SevenNet-0 (machine-learned potential) predicts that Zr5Ni2Pt [P-4m2] has a shear modulus (Hill average) of 20.26 GPa, a Young's modulus (Hill average) of 57.45 GPa, an elastic constant C11 of 151.6 GPa, an elastic constant C12 of 87.80 GPa, an elastic constant C13 of 89.69 GPa and an elastic constant C33 of 232.4 GPa.

PET-MAD-S 1.6 (machine-learned potential) gives Zr10AlSnSb4 [I422] a shear modulus (Hill average) of 52.00 GPa, a Young's modulus (Hill average) of 133.6 GPa, an elastic constant C11 of 190.7 GPa, an elastic constant C12 of 77.40 GPa, an elastic constant C13 of 59.79 GPa and an elastic constant C33 of 163.0 GPa.

PET-OMAD-S+D3(BJ) (machine-learned potential) predicts that BiGa2Mg4SbN8 [Pm, no. 6] has a shear modulus (Hill average) of 62.23 GPa, a Young's modulus (Hill average) of 161.3 GPa, a highest zone-centre vibration of the computed cell of 690.6 cm⁻¹, an energy of mixing from Mg2GaSbN4 and Mg2GaBiN4 in the Pmc21 structure of 0.110 meV/atom, a Poisson's ratio (Hill average) of 0.296 and a longitudinal speed of sound in a polycrystal of 6.289 km/s.

r2SCAN gives Zn4P2BrCl [I-4, no. 82] a shear modulus (Hill average) of 17.33 GPa, a Young's modulus (Hill average) of 46.47 GPa, a highest zone-centre vibration of the computed cell of 421.1 cm⁻¹, an energy of mixing from Zn2PBr and Zn2PCl in the I-42d structure of 2.972 meV/atom, a Poisson's ratio (Hill average) of 0.341 and a longitudinal speed of sound in a polycrystal of 4.217 km/s.

MACE-MPA-0 (machine-learned potential) predicts that Co4RuFeSc2C2 [I4/mmm, no. 139] has a shear modulus (Hill average) of 82.22 GPa, a Young's modulus (Hill average) of 212.5 GPa, a highest zone-centre vibration of the computed cell of 527.6 cm⁻¹, an energy of mixing from ScRuCo2C and ScFeCo2C in the P4/mmm structure of -0.465 meV/atom, a Poisson's ratio (Hill average) of 0.292 and a longitudinal speed of sound in a polycrystal of 6.174 km/s.

PET-MAD-S 1.6 (machine-learned potential) gives CsIBrF [I4/mmm] a shear modulus (Hill average) of 7.08 GPa, a Young's modulus (Hill average) of 18.87 GPa, a highest zone-centre vibration of the computed cell of 266.5 cm⁻¹, an energy of mixing from CsI2F and CsBr2F in the P4/mmm structure of -14.86 meV/atom and a Poisson's ratio (Hill average) of 0.332.

PET-OMat-S+D3(BJ) (machine-learned potential) gives YHo2Cs3Se6 [C2/m] (remark: not the ground state) a shear modulus (Hill average) of 23.27 GPa, a Young's modulus (Hill average) of 58.02 GPa, a highest zone-centre vibration of the computed cell of 184.9 cm⁻¹, an energy of mixing from HoCsSe2 and YCsSe2 in the R-3m structure of -0.011 meV/atom, a Poisson's ratio (Hill average) of 0.247 and a longitudinal speed of sound in a polycrystal of 3.493 km/s.

PET-OMAD-S (machine-learned potential) gives Bi3ScSe6 [P21/m, no. 11] a shear modulus (Hill average) of 12.70 GPa, a Young's modulus (Hill average) of 34.27 GPa, a Poisson's ratio (Hill average) of 0.349, a longitudinal speed of sound in a polycrystal of 2.771 km/s, a transverse speed of sound in a polycrystal of 1.335 km/s and an elastic Debye temperature of 149.5 K.

PET-OMat-S (machine-learned potential) gives Ni2PdCo3 [P-6m2, no. 187] a shear modulus (Hill average) of 82.85 GPa, a Young's modulus (Hill average) of 215.3 GPa, an elastic constant C11 of 307.7 GPa, an elastic constant C12 of 137.5 GPa, an elastic constant C13 of 99.83 GPa and an elastic constant C33 of 320.2 GPa.

PET-OMAD-S (machine-learned potential) predicts that La4Te2SeS5 [P1, no. 1] has a shear modulus (Hill average) of 18.15 GPa, a Young's modulus (Hill average) of 48.41 GPa, a highest zone-centre vibration of the computed cell of 275.0 cm⁻¹, an energy of mixing from La4Se3S5 and La4Te3S5 in the P1 structure of 12.06 meV/atom, a Poisson's ratio (Hill average) of 0.334 and a longitudinal speed of sound in a polycrystal of 3.568 km/s.

PET-MAD-S 1.6 (machine-learned potential) predicts that Pt4Pd2Y2Si [C2/m, no. 12] has a shear modulus (Hill average) of 46.25 GPa, a Young's modulus (Hill average) of 126.0 GPa, a highest zone-centre vibration of the computed cell of 453.9 cm⁻¹, a Poisson's ratio (Hill average) of 0.362, a longitudinal speed of sound in a polycrystal of 4.134 km/s and a transverse speed of sound in a polycrystal of 1.922 km/s.

SevenNet-0 (machine-learned potential) predicts that Ga2In3As2Sb3 [I-4m2, no. 119] has a shear modulus (Hill average) of 15.31 GPa, a Young's modulus (Hill average) of 40.76 GPa, an elastic constant C11 of 57.99 GPa, an elastic constant C12 of 27.54 GPa, an elastic constant C13 of 33.09 GPa and an elastic constant C33 of 58.69 GPa.

PET-MAD-S 1.6+D3(BJ) (machine-learned potential) gives Hg3CdTe4 [Pc] a shear modulus (Hill average) of 9.41 GPa, a Young's modulus (Hill average) of 26.22 GPa, a highest zone-centre vibration of the computed cell of 150.6 cm⁻¹, a Poisson's ratio (Hill average) of 0.394, a longitudinal speed of sound in a polycrystal of 2.710 km/s and a transverse speed of sound in a polycrystal of 1.134 km/s.

PET-OMat-S (machine-learned potential) gives GaCo3Mg2 [P63/mmc, no. 194] a shear modulus (Hill average) of 46.07 GPa, a Young's modulus (Hill average) of 121.3 GPa, an elastic constant C11 of 176.8 GPa, an elastic constant C12 of 95.88 GPa, an elastic constant C13 of 67.21 GPa and an elastic constant C33 of 177.5 GPa.

PET-MAD-S 1.6+D3(BJ) (machine-learned potential) predicts that AlAgTeSe [I212121, no. 24] has a shear modulus (Hill average) of 15.12 GPa, a Young's modulus (Hill average) of 41.25 GPa, a highest zone-centre vibration of the computed cell of 342.5 cm⁻¹, an energy of mixing from AgAlTe2 and AgAlSe2 in the I-42d structure of 13.11 meV/atom, a Poisson's ratio (Hill average) of 0.364 and a longitudinal speed of sound in a polycrystal of 3.671 km/s.

MACE-MPA-0 (machine-learned potential) gives Mn12W2CrFe [Imm2] a shear modulus (Hill average) of 68.40 GPa, a Young's modulus (Hill average) of 175.7 GPa, a highest zone-centre vibration of the computed cell of 229.9 cm⁻¹, an energy of mixing from Mn6WFe and Mn6WCr in the Amm2 structure of 1.910 meV/atom, a Poisson's ratio (Hill average) of 0.284 and a longitudinal speed of sound in a polycrystal of 4.795 km/s.

PET-MAD-S 1.6 (machine-learned potential) predicts that HfTi4C5 [I4/mmm] has a shear modulus (Hill average) of 175.2 GPa, a Young's modulus (Hill average) of 420.2 GPa, an elastic constant C11 of 466.4 GPa, an elastic constant C12 of 130.8 GPa, an elastic constant C13 of 102.7 GPa and an elastic constant C33 of 491.8 GPa.

PET-MAD-S 1.6+D3(BJ) (machine-learned potential) gives GaInSe2Te2 [P1, no. 1] a shear modulus (Hill average) of 15.40 GPa, a Young's modulus (Hill average) of 39.67 GPa, a highest zone-centre vibration of the computed cell of 244.7 cm⁻¹, a Poisson's ratio (Hill average) of 0.288, a longitudinal speed of sound in a polycrystal of 3.005 km/s and a transverse speed of sound in a polycrystal of 1.639 km/s.

SevenNet-0 (machine-learned potential) predicts that Cd2Na2RbCsO4 [C2, no. 5] (remark: doubtful: the cell is unstable against strain in DFT) has a shear modulus (Hill average) of 11.97 GPa, a Young's modulus (Hill average) of 32.80 GPa, a Poisson's ratio (Hill average) of 0.370, a longitudinal speed of sound in a polycrystal of 3.497 km/s, a transverse speed of sound in a polycrystal of 1.588 km/s and an elastic Debye temperature of 198.5 K.

PET-OMat-S (machine-learned potential) predicts that Pt3Pd9Nb4 [Cm, no. 8] has a shear modulus (Hill average) of 84.33 GPa, a Young's modulus (Hill average) of 223.3 GPa, a highest zone-centre vibration of the computed cell of 212.2 cm⁻¹, an energy of mixing from NbPt3 and NbPd3 in the Pmmn structure of -24.79 meV/atom, a Poisson's ratio (Hill average) of 0.324 and a longitudinal speed of sound in a polycrystal of 5.060 km/s.

r2SCAN predicts that SrBaLi2P2 [C2/m, no. 12] has a shear modulus (Hill average) of 34.65 GPa, a Young's modulus (Hill average) of 82.52 GPa, a Poisson's ratio (Hill average) of 0.191, a longitudinal speed of sound in a polycrystal of 5.114 km/s, a transverse speed of sound in a polycrystal of 3.162 km/s and an elastic Debye temperature of 359.8 K.

PET-OMat-S (machine-learned potential) gives CdBa2P2 [Ibam, no. 72] a shear modulus (Hill average) of 15.33 GPa, a Young's modulus (Hill average) of 40.76 GPa, a highest zone-centre vibration of the computed cell of 249.7 cm⁻¹, a Poisson's ratio (Hill average) of 0.329, a longitudinal speed of sound in a polycrystal of 3.559 km/s and a transverse speed of sound in a polycrystal of 1.796 km/s.

PET-OMat-S (machine-learned potential) gives AlWMoNb3 [Cm, no. 8] a shear modulus (Hill average) of 56.74 GPa, a Young's modulus (Hill average) of 154.2 GPa, a highest zone-centre vibration of the computed cell of 314.4 cm⁻¹, an energy of mixing from Mo4WAl and Nb4WAl in the C2/m structure of 13.11 meV/atom, a Poisson's ratio (Hill average) of 0.359 and a longitudinal speed of sound in a polycrystal of 5.220 km/s.

PBEsol predicts that InAlCuAgTe4 [I-4, no. 82] has a shear modulus (Hill average) of 18.97 GPa, a Young's modulus (Hill average) of 50.61 GPa, an energy of mixing from AgCuAl2Te4 and AgCuIn2Te4 in the I-42m structure of -2.233 meV/atom, a Poisson's ratio (Hill average) of 0.334, a longitudinal speed of sound in a polycrystal of 3.641 km/s and a transverse speed of sound in a polycrystal of 1.816 km/s.